Computed values

LAK on r2SCAN geometries predicts that an O atom (bonded to 3 In and 1 Zn; 3.43 Å from the defect) at an O vacancy holding two H (charge +2; as one H on metal and a hydroxyl; the missing O was bonded to 1 In and 2 Ga; nearest metals Ga at 1.9 Å, Ga at 2.1 Å, In at 2.3 Å, Zn at 2.9 Å and Zn at 3.1 Å) in a-InGaZnO4 (remark: such values missed their lab check; a learned potential made the glass; includes a lasting rearrangement of the glass) has a C_Q(¹⁷O) of -2.62 MHz.